Relaxed structures from a DFT study of these cases:
- an As vacancy with added H near the interface of Al2O3 on cation-terminated In0.5Ga0.5As(001)
- an As vacancy near the interface of Al2O3 on cation-terminated In0.5Ga0.5As(001)

They can include metastable forms and reference structures, such as a clean host or a free molecule. Learned potentials proposed many of the starting structures, and made any amorphous part.

A periodic cell (Al58As47Ga28H3In28O98, charge +1, net moment 1 μB), relaxed in r2SCAN:
262
Lattice="11.849 0 0 0 11.7451 0 0.4268 0.5867 31.418" pbc="T T T"
In 6.524 5.651 0.013
In 0.476 0.127 0.059
Ga 9.095 3.155 0.101
O 7.883 10.61 0.146
Ga 2.667 3.336 0.246
In 11.442 6.611 0.272
In 6.139 0.075 0.474
Ga 2.91 9.176 0.845
Ga 8.984 9.288 0.857
As 4.393 4.758 1.518
As 7.659 1.827 1.662
As 10.263 4.725 1.664
As 7.54 7.48 1.746
As 1.693 1.681 1.826
As 1.556 7.477 1.829
As 10.562 10.795 1.884
As 4.423 10.633 2.004
In 0.057 3.228 3.116
In 5.933 3.283 3.075
Ga 9.034 0.379 3.22
Ga 3.116 6.097 3.187
Ga 8.891 6.086 3.242
In 6.005 8.971 3.279
In 0.092 9.126 3.312
Ga 3.016 0.356 3.393
As 1.701 4.646 4.628
As 7.65 10.547 4.615
As 4.476 1.805 4.714
As 10.322 1.848 4.715
As 7.534 4.638 4.694
As 4.347 7.599 4.736
As 10.307 7.583 4.672
As 1.697 10.553 4.794
In 6.055 0.249 6.121
Ga 3.05 3.225 6.142
In 0.108 6.135 6.106
Ga 8.968 9.083 6.123
In 11.898 0.315 6.157
Ga 8.934 3.235 6.179
In 5.99 6.143 6.167
Ga 3.039 9.086 6.225
As 7.609 1.727 7.642
As 1.683 1.766 7.617
As 4.397 4.671 7.635
As 10.339 4.693 7.61
As 1.661 7.602 7.645
As 7.597 7.635 7.615
As 4.438 10.562 7.629
As 10.314 10.553 7.612
Ga 3.054 0.292 9.054
Ga 8.971 0.26 9.099
In 5.997 3.197 9.089
In 11.914 3.208 9.089
Ga 3.038 6.13 9.079
Ga 8.981 6.165 9.055
In 5.998 9.078 9.108
In 11.894 9.08 9.084
As 7.617 4.693 10.525
As 1.669 10.576 10.506
As 4.405 1.731 10.57
As 10.347 1.724 10.587
As 1.665 4.685 10.559
As 4.406 7.563 10.556
As 10.332 7.586 10.574
As 7.599 10.546 10.572
Ga 2.99 9.05 11.917
In 6.042 0.304 12.042
Ga 3.046 3.231 11.984
Ga 8.964 3.231 11.99
In 6.033 6.123 12.043
Ga 8.947 9.051 12.005
In 11.968 0.26 12.055
In 11.965 6.156 12.061
As 4.374 10.483 13.338
As 10.338 10.491 13.45
As 7.609 1.835 13.511
As 4.412 4.631 13.496
As 10.329 4.693 13.53
As 7.639 7.566 13.527
As 1.637 7.714 13.514
As 1.739 1.789 13.552
Ga 3.071 6.202 14.814
In 5.947 9.069 14.838
Ga 3.041 11.855 14.841
Ga 9.004 12.019 14.823
In 11.651 2.915 14.875
In 5.967 3.228 15.073
Ga 9.026 6.154 15.087
In 11.693 8.938 15.078
H 2.126 5.404 15.922
As 7.59 10.596 16.168
As 4.655 1.272 16.306
As 1.555 10.556 16.278
As 4.483 7.526 16.361
As 7.674 4.561 16.542
As 10.334 1.487 16.587
As 10.435 7.334 16.74
Ga 2.893 8.947 17.524
Ga 8.833 9.018 17.504
In 6.434 6.471 17.781
Ga 8.898 2.878 18.032
In 1.742 5.576 18.026
In 0.436 0.351 18.087
O 1.549 7.712 18.148
In 6.457 11.946 18.102
Ga 3.451 1.905 18.199
O 7.357 8.207 18.413
O 1.641 2.033 18.623
O 7.905 1.518 18.945
O 3.248 9.95 18.947
O 4.408 3.265 19.012
H 9.692 3.734 19.043
O 8.754 10.21 19.078
O 3.4 5.935 19.473
O 4.087 0.818 19.635
Al 0.867 8.251 19.649
O 0.838 4.607 19.742
O 5.912 10.52 19.708
Al 4.669 4.771 19.803
O 6.086 5.842 19.781
O 11.292 9.233 19.786
Al 7.271 9.359 19.778
O 11.682 11.682 20.016
Al 1.208 2.921 20.103
Al 10.159 10.662 20.134
Al 4.117 10.835 20.113
O 11.831 7.044 20.645
Al 4.434 2.259 20.739
Al 8.03 1.473 20.776
O 11.5 2.501 20.803
O 2.244 8.289 20.808
O 6.302 2.187 20.947
Al 3.138 6.817 20.97
O 9.601 0.526 21.113
O 2.649 2.93 21.14
Al 0.484 5.504 21.208
O 7.178 8.258 21.203
O 4.804 4.035 21.422
Al 6.236 6.724 21.35
Al 10.898 8.407 21.441
O 8.586 3.11 21.51
O 9.513 9.635 21.469
Al 11.452 0.846 21.648
O 3.236 10.6 21.741
Al 10.323 3.285 21.93
O 2.16 5.661 21.942
O 4.58 6.936 21.934
Al 6.773 3.688 21.954
O 7.39 11.921 21.957
O 4.359 1.122 22.222
O 10.96 4.93 22.179
Al 2.16 9.249 22.327
O 1.284 0.925 22.388
O 6.961 5.459 22.362
Al 3.074 4.107 22.468
O 9.829 7.428 22.494
Al 8.429 8.609 22.548
O 0.338 9.12 22.487
Al 6.036 1.057 22.676
Al 9.01 11.495 22.828
Al 2.881 12.031 22.858
O 10.881 11.467 23.043
O 11.049 2.334 23.237
O 6.549 2.697 23.396
Al 10.284 6.039 23.462
O 2.866 8.106 23.539
O 1.612 3.777 23.609
O 4.17 4.774 23.71
O 8.55 9.995 23.727
Al 1.088 2.069 23.793
Al 3.803 6.579 23.819
Al 11.859 10.277 23.82
O 7.582 7.72 23.865
O 8.87 1.196 23.956
O 1.859 10.388 23.994
Al 7.276 6.016 24.059
O 8.963 5.201 24.235
O 6.222 0.461 24.42
O 2.824 1.304 24.359
O 11.754 6.381 24.408
Al 7.372 1.785 24.643
Al 1.183 5.136 24.734
O 5.291 6.836 24.717
Al 10.345 1.701 24.901
Al 2.43 8.998 25.017
Al 8.182 8.96 25.141
O 12.121 1.463 25.23
Al 5.064 4.644 25.244
O 2.63 5.986 25.233
O 11.05 9.588 25.219
O 6.818 4.802 25.254
O 6.373 9.563 25.419
O 9.486 7.597 25.561
Al 8.565 4.164 25.714
Al 11.416 7.8 25.686
O 10.269 3.385 25.77
Al 3.712 1.47 25.894
Al 5.416 8.172 25.894
Al 6.102 11.234 25.899
O 4.652 3.029 25.969
O 7.861 2.549 26.096
O 1.27 8.346 26.147
O 3.743 8.782 26.149
O 9.769 0.523 26.279
O 1.057 4.33 26.311
O 4.591 11.819 26.561
O 8.614 9.729 26.719
Al 10.308 10.531 26.7
Al 0.758 1.072 26.847
O 4.547 5.373 26.886
Al 2.639 5.131 27.021
O 11.168 6.596 27.038
O 2.413 1.512 27.132
Al 11.437 3.692 27.095
Al 9.401 6.676 27.062
O 6.609 7.479 27.065
O 12.113 11.196 27.056
O 6.967 12.081 27.232
O 8.758 5.06 27.256
Al 8.486 1.294 27.388
Al 2.617 8.135 27.545
Al 4.876 3.68 27.739
O 11.565 2.094 27.869
O 1.938 6.494 27.958
Al 5.625 6.347 28.107
Al 7.653 8.852 28.051
O 3.123 3.838 28.21
O 10.841 9.469 28.211
O 4.194 7.597 28.341
Al 12.133 6.237 28.441
O 6.077 9.722 28.438
Al 5.43 12.134 28.379
O 4.93 2.117 28.486
O 6.293 4.63 28.456
O 8.884 7.479 28.477
O 8.841 2.686 28.551
Al 12.228 10.438 28.616
Al 8.038 4.237 28.722
O 11.771 4.526 28.686
O 1.98 9.55 28.654
Al 3.096 1.979 28.77
O 9.251 12.067 28.834
Al 10.569 1.442 29.233
O 3.725 11.926 29.161
Al 5.197 8.578 29.412
Al 10.012 8.494 29.468
O 8.454 9.517 29.535
O 6.177 7.12 29.733
O 11.456 7.208 29.677
O 11.767 11.798 29.712
Al 3.032 10.487 29.751
Al 8.089 11.175 29.803
O 6.529 12.039 29.848
O 1.73 2.161 29.922
Al 0.646 3.566 30.029
O 8.33 4.768 30.436
O 10.903 2.705 30.574
O 4.176 9.381 30.569
H 4.13 3.279 30.689
O 1.496 4.683 31.076
O 10.47 8.822 31.191
O 2.132 10.777 31.233

A periodic cell (Al58As47Ga28H3In28O98, charge +1, net moment 1 μB), relaxed in r2SCAN:
262
Lattice="11.849 0 0 0 11.7451 0 0.4268 0.5867 31.418" pbc="T T T"
In 6.524 5.65 0.015
In 0.477 0.132 0.056
Ga 9.098 3.157 0.103
O 7.885 10.61 0.144
Ga 2.667 3.338 0.249
In 11.444 6.609 0.273
In 6.141 0.074 0.475
Ga 2.91 9.177 0.843
Ga 8.985 9.289 0.857
As 4.393 4.757 1.526
As 7.66 1.827 1.667
As 10.264 4.725 1.669
As 7.541 7.48 1.75
As 1.693 1.682 1.83
As 1.558 7.479 1.833
As 10.563 10.795 1.886
As 4.424 10.631 2.006
In 0.056 3.227 3.126
In 5.934 3.28 3.083
Ga 9.035 0.378 3.227
Ga 3.115 6.096 3.196
Ga 8.89 6.086 3.247
In 6.005 8.971 3.287
In 0.092 9.126 3.317
Ga 3.016 0.353 3.397
As 1.699 4.644 4.641
As 7.649 10.546 4.627
As 4.475 1.802 4.723
As 10.321 1.847 4.726
As 7.533 4.637 4.702
As 4.347 7.598 4.746
As 10.307 7.583 4.681
As 1.696 10.551 4.802
In 6.053 0.248 6.135
In 0.103 6.134 6.121
Ga 8.969 9.082 6.136
In 11.898 0.312 6.169
Ga 3.049 3.219 6.156
Ga 8.931 3.234 6.191
In 5.989 6.14 6.179
Ga 3.037 9.084 6.236
As 1.682 1.758 7.634
As 4.397 4.666 7.649
As 10.333 4.691 7.627
As 7.596 7.632 7.628
As 4.436 10.558 7.644
As 10.314 10.552 7.628
As 7.605 1.728 7.658
As 1.657 7.601 7.66
Ga 3.052 0.281 9.078
Ga 8.974 0.265 9.115
In 5.995 3.195 9.113
In 11.91 3.202 9.105
Ga 3.03 6.121 9.089
Ga 8.975 6.165 9.077
In 6 9.077 9.122
In 11.894 9.083 9.105
As 1.653 10.584 10.543
As 4.398 1.729 10.593
As 10.346 1.724 10.608
As 1.66 4.68 10.577
As 7.625 4.679 10.554
As 4.401 7.555 10.566
As 10.333 7.584 10.592
As 7.6 10.549 10.584
Ga 2.994 9.052 11.923
Ga 2.989 3.183 12.012
Ga 8.995 3.236 12.039
In 6.035 6.121 12.048
Ga 8.946 9.053 12.017
In 6.043 0.303 12.058
In 11.97 0.297 12.109
In 11.923 6.107 12.083
As 4.364 10.481 13.354
As 7.612 1.834 13.523
As 4.405 4.585 13.517
As 7.626 7.572 13.535
As 1.602 7.698 13.533
As 10.343 10.486 13.459
As 1.671 1.836 13.622
As 10.365 4.641 13.595
Ga 3.293 6.386 14.657
Ga 9.044 0.304 14.829
Ga 3.024 11.896 14.815
In 5.966 9.101 14.857
In 5.995 3.218 15.117
Ga 9.052 6.162 15.055
In 11.684 8.965 15.13
In 11.902 3.242 15.239
As 7.613 10.622 16.17
As 4.664 1.257 16.303
As 1.563 10.587 16.288
H 1.008 4.382 16.429
As 4.493 7.516 16.417
As 10.367 1.536 16.538
As 7.724 4.558 16.539
As 10.418 7.337 16.751
Ga 2.866 8.963 17.518
Ga 8.829 9.028 17.502
In 6.504 6.443 17.796
In 1.851 5.581 17.942
Ga 8.939 2.842 18.035
In 0.387 0.386 18.07
O 1.541 7.706 18.131
In 6.466 11.946 18.108
Ga 3.46 1.894 18.189
O 7.344 8.221 18.409
O 1.65 2.035 18.599
O 7.911 1.514 18.949
O 3.318 9.907 18.946
O 4.41 3.264 19.005
H 9.702 3.726 19.047
O 8.76 10.21 19.08
O 3.433 5.944 19.462
O 4.086 0.813 19.631
Al 0.853 8.234 19.634
O 0.882 4.629 19.652
O 5.932 10.538 19.724
Al 4.685 4.766 19.799
O 6.108 5.832 19.786
O 11.296 9.237 19.784
Al 7.278 9.366 19.783
O 11.69 11.689 20.014
Al 1.224 2.939 20.065
Al 10.167 10.668 20.134
Al 4.132 10.832 20.114
O 11.812 7.037 20.625
Al 4.434 2.256 20.735
Al 8.035 1.473 20.776
O 11.523 2.521 20.783
O 2.231 8.28 20.794
O 6.304 2.183 20.945
Al 3.144 6.82 20.956
O 9.611 0.537 21.111
O 2.651 2.937 21.123
Al 0.492 5.494 21.144
O 7.185 8.258 21.203
O 4.811 4.032 21.417
Al 6.241 6.726 21.351
Al 10.898 8.407 21.434
O 8.59 3.113 21.503
O 9.517 9.641 21.469
Al 11.464 0.858 21.642
O 3.239 10.593 21.733
Al 10.331 3.287 21.91
Al 6.776 3.688 21.949
O 2.156 5.651 21.904
O 4.583 6.94 21.927
O 7.399 11.924 21.959
O 10.978 4.93 22.142
O 4.362 1.116 22.217
Al 2.157 9.244 22.313
O 1.294 0.928 22.382
O 6.968 5.459 22.359
Al 3.076 4.113 22.456
O 9.831 7.426 22.487
Al 8.434 8.612 22.549
O 0.337 9.115 22.484
Al 6.041 1.059 22.673
Al 9.02 11.498 22.826
Al 2.885 12.023 22.857
O 10.89 11.472 23.038
O 11.058 2.333 23.216
O 6.554 2.699 23.392
Al 10.305 6.03 23.435
O 2.864 8.105 23.528
O 1.622 3.78 23.603
O 4.172 4.783 23.699
O 8.557 9.997 23.727
Al 1.102 2.072 23.785
Al 3.808 6.586 23.816
Al 11.862 10.276 23.813
O 7.585 7.721 23.863
O 8.878 1.201 23.951
Al 7.306 6.013 24.048
O 1.863 10.39 23.983
O 8.983 5.197 24.219
O 6.228 0.464 24.418
O 2.832 1.303 24.356
O 11.759 6.379 24.399
Al 7.379 1.789 24.639
Al 1.189 5.137 24.728
O 5.287 6.84 24.722
Al 10.353 1.703 24.892
Al 2.432 9 25.007
Al 8.185 8.962 25.141
O 12.128 1.469 25.221
Al 5.072 4.662 25.235
O 6.832 4.811 25.245
O 2.634 5.99 25.228
O 11.054 9.59 25.214
O 6.377 9.566 25.42
O 9.487 7.601 25.562
Al 8.578 4.166 25.707
Al 11.418 7.8 25.678
O 10.279 3.387 25.761
Al 3.72 1.479 25.89
Al 5.418 8.176 25.897
Al 6.107 11.238 25.897
O 4.659 3.041 25.96
O 7.868 2.553 26.091
O 1.273 8.348 26.139
O 3.744 8.791 26.141
O 9.777 0.526 26.274
O 1.063 4.334 26.307
O 4.597 11.827 26.56
O 8.62 9.733 26.718
Al 10.314 10.534 26.696
Al 0.763 1.077 26.84
O 4.555 5.38 26.884
Al 2.645 5.138 27.016
O 11.174 6.6 27.034
O 2.418 1.519 27.127
Al 11.444 3.697 27.091
Al 9.407 6.679 27.061
O 6.617 7.484 27.066
O 12.119 11.201 27.05
O 6.972 12.085 27.23
O 8.768 5.061 27.252
Al 8.493 1.296 27.382
Al 2.621 8.143 27.538
Al 4.882 3.687 27.731
O 11.571 2.099 27.863
O 1.945 6.501 27.953
Al 5.632 6.35 28.105
Al 7.661 8.856 28.05
O 3.129 3.845 28.204
O 10.848 9.473 28.209
O 4.201 7.606 28.332
O 6.302 4.633 28.449
Al 12.14 6.242 28.438
O 6.087 9.724 28.441
Al 5.435 12.144 28.377
O 4.934 2.125 28.48
O 8.854 2.689 28.546
O 8.891 7.481 28.478
O 1.985 9.558 28.649
Al 12.233 10.446 28.612
Al 8.046 4.239 28.718
O 11.778 4.53 28.683
Al 3.099 1.987 28.765
O 9.254 12.07 28.83
Al 10.569 1.451 29.227
O 3.73 11.933 29.16
Al 5.2 8.58 29.411
Al 10.02 8.498 29.468
O 8.463 9.521 29.534
O 6.174 7.118 29.735
O 11.464 7.212 29.676
Al 3.036 10.493 29.748
O 11.77 11.805 29.708
Al 8.092 11.178 29.8
O 6.534 12.046 29.847
O 1.735 2.168 29.919
Al 0.65 3.571 30.027
O 8.333 4.767 30.435
O 10.906 2.71 30.572
O 4.178 9.384 30.567
H 4.132 3.285 30.691
O 1.497 4.687 31.077
O 10.472 8.82 31.193
O 2.135 10.782 31.231

A periodic cell (Al58As47Ga28H3In28O98), relaxed in r2SCAN:
262
Lattice="11.849 0 0 0 11.7451 0 0.4268 0.5867 31.418" pbc="T T T"
In 6.53 5.632 0.023
In 0.471 0.127 0.051
Ga 9.103 3.145 0.107
O 7.881 10.596 0.13
Ga 2.664 3.335 0.257
In 11.448 6.591 0.274
In 6.141 0.064 0.46
Ga 2.906 9.18 0.846
Ga 8.981 9.276 0.849
As 4.379 4.762 1.532
As 7.646 1.824 1.663
As 10.25 4.723 1.674
As 1.669 1.685 1.829
As 1.544 7.486 1.836
As 7.525 7.482 1.75
As 10.545 10.794 1.884
As 4.414 10.643 2.003
In 11.883 3.226 3.141
In 5.915 3.277 3.09
Ga 9.013 0.376 3.233
Ga 3.092 6.105 3.209
Ga 8.871 6.091 3.254
In 5.986 8.976 3.293
In 0.068 9.127 3.325
Ga 2.995 0.36 3.398
As 1.665 4.658 4.65
As 7.616 10.559 4.638
As 4.442 1.812 4.729
As 10.287 1.853 4.734
As 7.504 4.648 4.704
As 10.277 7.591 4.689
As 4.318 7.616 4.753
As 1.668 10.566 4.802
In 11.908 6.14 6.144
Ga 8.931 9.091 6.15
In 6.009 0.256 6.157
In 11.866 0.32 6.183
Ga 3.013 3.234 6.167
Ga 8.894 3.246 6.205
In 5.955 6.149 6.189
Ga 3.001 9.105 6.251
As 1.637 1.782 7.642
As 7.549 7.65 7.638
As 10.275 10.563 7.633
As 7.554 1.753 7.667
As 4.352 4.688 7.655
As 10.275 4.71 7.652
As 1.615 7.62 7.663
As 4.382 10.584 7.673
Ga 2.993 0.319 9.119
Ga 8.921 0.279 9.116
In 5.944 3.223 9.136
In 11.866 3.225 9.123
Ga 2.986 6.148 9.107
Ga 8.906 6.183 9.117
In 5.94 9.081 9.144
In 11.845 9.087 9.123
As 10.283 1.746 10.597
As 4.332 1.787 10.623
As 1.608 4.715 10.583
As 7.507 4.745 10.601
As 4.343 7.573 10.595
As 10.282 7.599 10.617
As 1.603 10.581 10.559
As 7.544 10.564 10.575
In 5.982 0.324 12.046
Ga 8.896 3.26 12.006
Ga 2.929 9.045 11.981
Ga 8.878 9.071 12.034
In 11.87 0.262 12.094
Ga 2.968 3.295 12.072
In 11.915 6.163 12.12
In 5.882 6.135 12.185
As 4.331 10.504 13.352
As 7.543 1.855 13.495
As 10.192 10.549 13.496
As 1.622 1.824 13.551
As 10.27 4.689 13.554
As 7.566 7.604 13.564
As 1.573 7.713 13.596
As 4.204 4.719 13.696
Ga 3 11.941 14.802
Ga 8.923 0.378 14.939
In 11.488 2.843 14.932
In 5.962 9.192 14.898
In 5.896 3.225 15.039
In 11.578 8.96 15.045
Ga 8.961 6.161 15.103
Ga 2.821 6.255 15.196
As 1.504 10.569 16.17
As 4.605 1.284 16.281
As 7.48 10.74 16.326
As 4.516 7.654 16.435
As 7.639 4.52 16.515
As 10.402 1.324 16.68
As 10.382 7.374 16.734
H 2.551 3.832 17.172
Ga 2.859 9.063 17.497
Ga 8.808 9.085 17.488
Ga 3.289 2.549 17.753
In 1.895 5.67 17.769
In 6.458 6.455 17.751
Ga 8.918 2.764 17.974
O 1.602 7.792 18.148
In 6.179 12.061 18.296
O 7.417 8.15 18.397
In 1.152 11.639 18.493
O 1.797 1.867 18.704
O 7.873 1.474 18.952
O 4.525 3.23 18.98
H 9.611 3.696 19.004
O 2.872 10.249 18.974
O 8.758 10.167 19.145
O 3.464 5.919 19.392
O 0.942 4.604 19.542
O 4.44 0.699 19.613
Al 0.912 8.248 19.65
O 5.765 10.21 19.69
Al 4.733 4.758 19.766
O 6.139 5.836 19.77
O 11.329 9.222 19.772
Al 7.263 9.281 19.754
Al 1.266 2.908 20.018
Al 10.199 10.661 20.138
Al 4.109 10.785 20.135
O 11.78 11.625 20.136
Al 4.483 2.21 20.624
O 11.888 7.034 20.623
Al 8.08 1.464 20.757
O 11.576 2.509 20.774
O 2.325 8.285 20.785
Al 3.189 6.781 20.903
O 6.351 2.179 20.958
O 9.66 0.53 21.106
O 2.7 2.914 21.076
Al 0.547 5.453 21.052
O 7.253 8.213 21.207
Al 6.279 6.704 21.337
O 4.848 4.025 21.383
Al 10.943 8.395 21.429
O 8.634 3.101 21.497
O 9.597 9.652 21.518
Al 11.505 0.857 21.68
O 2.2 5.613 21.843
O 3.256 10.59 21.761
Al 10.374 3.273 21.877
Al 6.807 3.676 21.933
O 4.612 6.919 21.908
O 7.425 11.899 21.925
O 11.038 4.913 22.088
O 4.379 1.143 22.201
O 7.013 5.44 22.343
Al 2.197 9.224 22.329
O 1.337 0.925 22.403
Al 3.14 4.08 22.407
O 9.875 7.402 22.473
Al 8.478 8.593 22.543
O 0.383 9.101 22.477
Al 6.068 1.069 22.628
Al 9.05 11.464 22.806
Al 2.935 12.044 22.858
O 10.92 11.476 23.086
O 11.09 2.321 23.199
O 6.588 2.698 23.386
Al 10.369 5.993 23.389
O 2.894 8.083 23.536
O 1.671 3.767 23.58
O 4.209 4.769 23.674
O 8.568 9.978 23.729
Al 1.147 2.07 23.791
Al 3.84 6.565 23.781
Al 11.894 10.255 23.817
O 8.898 1.176 23.932
O 7.616 7.695 23.858
Al 7.396 5.979 24.015
O 1.883 10.359 24.01
O 9.05 5.163 24.191
O 2.868 1.297 24.367
O 11.794 6.353 24.388
O 6.245 12.197 24.389
Al 7.402 1.77 24.617
Al 1.231 5.112 24.708
O 5.288 6.815 24.733
Al 10.383 1.667 24.862
Al 2.452 8.97 25.017
Al 8.2 8.938 25.136
O 12.159 1.468 25.218
Al 5.109 4.697 25.221
O 6.88 4.815 25.231
O 2.669 5.963 25.221
O 11.076 9.557 25.211
O 6.389 9.547 25.414
O 9.502 7.578 25.564
O 10.304 3.356 25.749
Al 8.614 4.141 25.692
Al 11.437 7.769 25.67
Al 3.754 1.488 25.891
O 4.689 3.057 25.949
Al 5.431 8.156 25.893
Al 6.126 11.228 25.869
O 7.89 2.533 26.075
O 1.291 8.317 26.145
O 3.762 8.775 26.157
O 9.801 0.501 26.257
O 1.088 4.315 26.291
O 4.623 11.824 26.55
O 8.635 9.712 26.713
Al 10.333 10.509 26.685
Al 0.789 1.062 26.835
O 4.581 5.381 26.89
Al 2.669 5.126 27.002
O 11.193 6.577 27.03
O 12.141 11.185 27.043
O 2.442 1.513 27.122
Al 11.47 3.675 27.072
Al 9.427 6.658 27.061
O 6.626 7.476 27.073
O 8.796 5.036 27.242
O 6.994 12.065 27.211
Al 8.515 1.275 27.36
Al 2.637 8.126 27.549
Al 4.907 3.682 27.717
O 11.591 2.082 27.856
O 1.964 6.48 27.953
Al 7.673 8.839 28.046
Al 5.646 6.342 28.115
O 3.153 3.837 28.196
O 10.865 9.459 28.206
O 6.327 4.621 28.446
Al 12.158 6.223 28.435
O 4.211 7.595 28.354
Al 5.452 12.133 28.357
O 4.953 2.116 28.462
O 8.88 2.668 28.534
O 8.906 7.461 28.476
O 6.105 9.712 28.453
Al 0.397 10.437 28.609
Al 8.069 4.22 28.709
O 11.795 4.511 28.668
O 1.998 9.548 28.652
Al 3.119 1.984 28.759
O 9.266 12.052 28.815
Al 10.569 1.447 29.212
O 3.748 11.925 29.151
Al 5.214 8.572 29.423
Al 10.034 8.483 29.463
O 8.48 9.507 29.525
O 6.19 7.108 29.744
O 11.48 7.196 29.672
Al 3.051 10.49 29.746
O 11.774 11.797 29.702
Al 8.098 11.164 29.785
O 6.547 12.045 29.83
O 1.749 2.159 29.911
Al 0.658 3.557 30.019
O 8.346 4.75 30.428
O 10.913 2.7 30.566
O 4.189 9.382 30.574
H 4.13 3.275 30.701
O 1.497 4.682 31.067
O 10.473 8.801 31.192
O 2.14 10.785 31.222
